Calculated properties

[HSE06] ordered ZnGe₀.₅Si₀.₅SbAs in C2, no. 5: calculated VBM–CBM gap = 0.68 eV
[HSE06] ordered Mg₂LaAl₀.₅In₀.₅O in I4/mmm, no. 139: compression modulus = 69 GPa
[LDA] Sc2AlN3 in Immm, -1.5% uniaxial strain along [001], other dimensions held: calculated E_g^dir = 1.477 eV
[MS2] Sr2SnI6 in C2/m (remark: doubtful: it includes the strain energy of another functional's geometry): formation energy = -1.47 eV/atom